According to transition-state theory on rev-vdW-DF2//r2SCAN+rVV10, the reaction [C6H5N]H* + Cu(hfac)2 → [C6H5N]Cu(hfac)* + Hhfac (Cu(hfac)2 = bis(hexafluoroacetylacetonato)copper) at a full inhibitor layer of aniline (bound by aniline → C6H6N* + ½ H2; 5.4 per nm²) on bare Cu(111) (1.48 nm² cell, gas at 10 Pa) (remark: not checked against measurements; a lower path may exist; from a constrained structure, not a true saddle; with estimated vibrations) has a log10 γ (γ = reaction probability per collision) at 250 °C of -54.9.
According to transition-state theory on optB88-vdW//r2SCAN+rVV10, the reaction N-H* + Ru(EtCp)2 → N-Ru(EtCp)* + EtCpH (Ru(EtCp)2 = bis(ethylcyclopentadienyl)ruthenium) at a full inhibitor layer of 1,2-ethanedithiol (bound by ethanedithiol + NH2* → C2H5S2* + NH3; 3.4 per nm²) on a-Si3N4 surface bearing 4.3 NH2 groups and 4.3 NH groups per nm² (at a gas pressure of 10 Pa, in a 1.16 nm² simulation cell) (remark: not checked against measurements; an unconfirmed saddle; crowded by its periodic images; its edge-sharing tetrahedra may be unusually reactive; one patch of a glass that a learned potential made; the reference layer relaxed to a lower form; the slab has a lower form; with estimated vibrations) has a log10 k_fwd (k_fwd in s⁻¹, adsorbed reactant) at 250 °C of -16.3.
At the transition-state theory on HSE06-D3(BJ)//r2SCAN+rVV10 level, the reaction Cl* + Hf(NMe2)4 → NMe2* + HfCl(NMe2)3 (Hf(NMe2)4 = tetrakis(dimethylamido)hafnium) on chlorinated monoclinic HfO2(-111), with 2.3 terminal Cl and 6.9 bridging Cl per nm² (1.31 nm² cell, gas at 10 Pa) (remark: r2SCAN+rVV10 missed its lab check on sticking probabilities; a lower path may exist; includes the strain of a crowded layer) shows an E_a(from adsorbed state, 250 °C) in the Arrhenius rate law of 1.61 eV, a log10 k_fwd (k_fwd in s⁻¹, adsorbed reactant) at 250 °C of -5.8, a log10 k_r (reverse reaction, k_r in s⁻¹) at 250 °C of -4.4 and a log10 γ (γ = reaction probability per collision) at 250 °C of -17.3.
At the transition-state theory on optB88-vdW//r2SCAN+rVV10 level, diethylzinc adsorbed on a full inhibitor layer of aniline (bound by aniline → C6H6N* + ½ H2; 4.5 per nm²) on bare TiN(100) surface (1.78 nm² periodic slab model) (remark: not checked against measurements; with estimated vibrations) shows a log10 k_des (k_des in s⁻¹) for desorption of the intact molecule at 150 °C of 11.6 and a log10 k_des (k_des in s⁻¹) for desorption of the intact molecule at 250 °C of 12.7.
According to r2SCAN+rVV10, the reaction [C6H5O]* + HfCl4 → Cl* + [C6H5O]HfCl3* at a full inhibitor layer of phenol (bound by phenol → C6H5O* + ½ H2; 2.7 per nm²) on clean (110) surface of tungsten (1.48 nm² periodic slab model) (remark: not checked against measurements) has an energy of the adsorbed products relative to the separated reactants of -1.52 eV.
According to HSE06-D3(BJ)//r2SCAN+rVV10, the reaction Ru(tmm)(CO)3 → Ru(tmm)(CO)2* + CO (Ru(tmm)(CO)3 = tricarbonyl(trimethylenemethane)ruthenium) at a full inhibitor layer of (dimethylamino)trimethylsilane (bound by SiMe3(NMe2) → SiC4H12N* + CH3*; 0.9 per nm²) on bare amorphous Al2O3 substrate (1.11 nm² periodic slab model) (remark: not checked against measurements; an unconfirmed saddle; one patch of a glass that a learned potential made) has an apparent barrier (transition state vs. separated reactants) of 0.74 eV, a barrier height measured from the adsorbed state of 1.75 eV and an inhibitor-induced shift in transition-state energy (inhibited minus uninhibited surface, each at its best site) of 0.85 eV.
At the transition-state theory on r2SCAN+rVV10 level, the reaction O-H* + Ru(EtCp)2 → O-Ru(EtCp)* + EtCpH (Ru(EtCp)2 = bis(ethylcyclopentadienyl)ruthenium) at a full inhibitor layer of bis(dimethylamino)dimethylsilane (bound by SiMe2(NMe2)2 + H* → SiC4H12N* + C2H7N; 1.9 per nm²), less one molecule per cell, on Ru(0001) surface covered by disordered RuO2 with 3.8 OH/nm² (Ru native-oxide model) (at a gas pressure of 10 Pa, in a 1.57 nm² simulation cell) (remark: not checked against measurements; its electronic state is in doubt; one patch of a glass that a learned potential made; with estimated vibrations) shows an E_a(from adsorbed state, 250 °C) in the Arrhenius rate law of 1.38 eV, a log10 of the forward prefactor in s⁻¹ at 250 °C, with the adsorbed state as the initial state of 12.6 and a log10 k_fwd (k_fwd in s⁻¹, adsorbed reactant) at 250 °C of -0.7.
At the transition-state theory on rev-vdW-DF2//r2SCAN+rVV10 level, the reaction Hf(NMe2)4 → Hf(NMe2)3* + NMe2* (Hf(NMe2)4 = tetrakis(dimethylamido)hafnium) at a full inhibitor layer of butylsilane (bound by SiH3(nBu) → SiC4H10* + H2; 6.3 per nm²), less one molecule per cell, on clean (0001) surface of ruthenium (at a gas pressure of 10 Pa, in a 1.57 nm² simulation cell) (remark: not checked against measurements; a surface atom is drawn up, over an unknown barrier; from a constrained structure, not a true saddle; the final products' energy is unknown; the reference layer relaxed to a lower form; with estimated vibrations) shows a log10 of net reaction events per site per second at 150 °C, disregarding competing reactions of -80.5, a log10 of net reaction events per site per second at 250 °C, disregarding competing reactions of -66.4 and a log10 of net reaction events per site per second at 350 °C, disregarding competing reactions of -56.8.
According to transition-state theory on ωB97M-V//r2SCAN+rVV10, the reaction O-[C10H23Si]* + Ru(EtCp)2 → O-Ru(EtCp)* + [C10H23Si]EtCp (Ru(EtCp)2 = bis(ethylcyclopentadienyl)ruthenium) at a full inhibitor layer of (dimethylamino)dimethyl(octyl)silane (bound by SiMe2(nOct)(NMe2) + H* → SiC10H23* + C2H7N; 2.8 per nm²), less one molecule per cell, on amorphous SiO2 with 4.1 OH per nm² (1.45 nm² cell, gas at 10 Pa) (remark: not checked against measurements; from a constrained structure, not a true saddle; one patch of a glass that a learned potential made; the final products' energy is unknown; the reference layer relaxed to a lower form; the slab has a lower form; with estimated vibrations) has a log10 of net reaction events per site per second at 150 °C, disregarding competing reactions of -60.3, a log10 of net reaction events per site per second at 250 °C, disregarding competing reactions of -49.4 and a log10 of net reaction events per site per second at 350 °C, disregarding competing reactions of -42.0.
At the transition-state theory on optB88-vdW//r2SCAN+rVV10 (no better than guessing on published processes) level, the initial uptake of (benzene)(1,3-cyclohexadiene)ruthenium with no inhibitor on clean Ru(0001) slab versus a β-Si3N4(0001) slab with mixed termination (6.0 OH + 6.0 NH per nm²) (p_precursor = 10 Pa) (remark: r2SCAN+rVV10 missed its lab check on sticking probabilities; first steps on ideal surfaces, not a film's selectivity; the limits are for a further step that takes 1 s or no time; the slab has a lower form; this approach missed its lab check on selectivity; uptake on Ru(0001) may be too high; uptake on hydroxylated Si3N4 may be too low) shows a lower limit of log10 of the uptake rate on Ru(0001) over that on hydroxylated Si3N4 at 150 °C of 5.5, a lower limit of log10 of the uptake rate on Ru(0001) over that on hydroxylated Si3N4 at 250 °C of 5.5, a lower limit of log10 of the uptake rate on Ru(0001) over that on hydroxylated Si3N4 at 350 °C of 5.5, an upper bound on log₁₀(r_Ru(0001)/r_Si3N4) for hydroxylated Si3N4 at 150 °C of 16.8, an upper bound on log₁₀(r_Ru(0001)/r_Si3N4) for hydroxylated Si3N4 at 250 °C of 17.2 and an upper bound on log₁₀(r_Ru(0001)/r_Si3N4) for hydroxylated Si3N4 at 350 °C of 17.5.
According to r2SCAN+rVV10, the reaction MoO2(acac)* + H2 → MoHO2* + Hacac on Cu2O(100) with 5.6 bridging OH per nm² (a model of copper's native oxide), carrying the product of O-H* + MoO2(acac)2 → O-MoO2(acac)* + Hacac (1.43 nm² cell) (remark: the precursor's own reaction is doubtful) has a d_Mo-H (new bond, product state) of 1.73 angstrom.
According to transition-state theory on rev-vdW-DF2//r2SCAN+rVV10, HfCl4 adsorbed on a full inhibitor layer of ethanol (bound by EtOH → C2H5O* + ½ H2; 7.8 per nm²) on distorted cubic TaN(100), bare (at a gas pressure of 10 Pa, in a 1.54 nm² simulation cell) (remark: not checked against measurements; its electronic state is in doubt; the ideal slab's distortion is peculiar to this cell; with estimated vibrations) has a base-10 logarithm of the equilibrium fractional coverage of the intact adsorbate at 250 °C, without reactions of -10.4.
According to r2SCAN+rVV10, the reaction Ru(acac)2(CO)2 → C12H13O6Ru* + H* (by C-H scission; Ru(acac)2(CO)2 = bis(acetylacetonato)dicarbonylruthenium) on bare Co(0001) (1.47 nm² cell) (remark: this method missed its lab check on barriers; a higher saddle may lie on the way; an unconfirmed saddle) has an apparent barrier (transition state vs. separated reactants) of -2.02 eV.
At the optB88-vdW//r2SCAN+rVV10 level, the reaction O-[C3H9Si]* + HfCl4 → O-HfCl3* + [C3H9Si]Cl at a full inhibitor layer of (dimethylamino)trimethylsilane (bound by SiMe3(NMe2) + H* → SiC3H9* + C2H7N; 3.3 per nm²), less one molecule per cell, on Si0.5Ge0.5(100) with OH on each dimer's Si and H on its Ge, on alternate sides of the row (1.22 nm² periodic slab model) (remark: not checked against measurements; one random arrangement of the alloy) shows an apparent barrier (transition state vs. separated reactants) of 1.07 eV, a barrier height measured from the adsorbed state of 2.22 eV, an energy of the adsorbed products relative to the separated reactants of 0.10 eV and an overall reaction energy, separated reactants to separated products of -0.02 eV.
At the transition-state theory on r2SCAN+rVV10 level, the reaction O-H* + HfCl4 → O-HfCl3* + HCl at a full inhibitor layer of (dimethylamino)trimethylsilane (bound by SiMe3(NMe2) + H* → SiC3H9* + C2H7N; 3.4 per nm²), less one molecule per cell, on Si(100)-(2×1), with one OH and one H on each dimer, and every OH on the same side of the row (1.18 nm² cell, gas at 10 Pa) (remark: not checked against measurements; from a constrained structure, not a true saddle; with estimated vibrations) shows a log10 of net reaction events per site per second at 150 °C, disregarding competing reactions of -1.3, a log10 of net reaction events per site per second at 250 °C, disregarding competing reactions of -1.3 and a log10 of net reaction events per site per second at 350 °C, disregarding competing reactions of -1.3.
At the transition-state theory on rev-vdW-DF2//r2SCAN+rVV10 (no better than guessing on published processes) level, the initial uptake of (cyclopentadienyl)tris(dimethylamido)hafnium with no inhibitor on oxidised-Co model wurtzite CoO(0001) with 5.7 bridging OH per nm² relative to amorphous SiO2 with 4.1 OH per nm² (p_precursor = 10 Pa) (remark: this method missed its lab check on sticking probabilities; first steps on ideal surfaces, not a film's selectivity; one patch of a glass that a learned potential made; the slab has a lower form; this approach missed its lab check on selectivity; this method nearly closes the oxide's gap; uptake on oxidised Co may be too high) shows a log₁₀ of the uptake-rate ratio of oxidized Co to SiO2 at 150 °C of 0.0, a log₁₀ of the uptake-rate ratio of oxidized Co to SiO2 at 250 °C of 0.0 and a log₁₀ of the uptake-rate ratio of oxidized Co to SiO2 at 350 °C of 0.0.
According to transition-state theory on r2SCAN+rVV10, the reaction MoO2(acac)* + H2 → MoHO(OH)(acac)* on hydroxylated monoclinic ZrO2(-111), with 4.5 bridging OH per nm², carrying the product of O-H* + MoO2(acac)2 → O-MoO2(acac)* + Hacac (1.33 nm² cell, gas at 10 Pa) (remark: not checked against measurements; with estimated vibrations) has a log10 of the forward prefactor in s⁻¹ at 250 °C, with the adsorbed state as the initial state of 11.5 and a log10 k_fwd (k_fwd in s⁻¹, adsorbed reactant) at 250 °C of -2.2.
At the r2SCAN+rVV10 level, dimethylbis(methylcyclopentadienyl)hafnium adsorbed on a-MoO3 with 4.1 OH/nm² (Mo native oxide model) (1.46 nm² periodic slab model) (remark: one patch of a glass that a learned potential made) shows a minimum C(molecule)–H(surface) distance of 2.36 angstrom and a net molecular charge in the adsorbed state (Bader partitioning) of 0.14 e.